Task: estimate the r²SCAN result for O-site Cl in amorphous In-Ga mixed oxide ([In]:[Ga] = 2:1) (charge -1, as a chloride ion, with two electrons trapped near it, with Cl bonded to In at 2.45 Å, In at 2.57 Å, Ga at 2.68 Å) (remark: a learned potential made the glass; in a larger cell the conduction band may take its electrons).
Answer: highest harmonic wavenumber of the defect with the host atoms frozen 295 1/cm and QTAIM charge of that Cl atom -0.65 e

Task: estimate the r2SCAN+rVV10 result for an adatom of H on free-standing monolayer WS2 (2H) under 4% biaxial tension (remark: a shallow level, mostly set by the cell's size; depends on the cell's size; the same atoms are lower as another defect; such values missed their lab check).
Answer: donor level (+/0) above Ev 0.58 eV, donor ionization energy (+/0) 0.43 eV and ε(+1/0) − E_vac -5.11 eV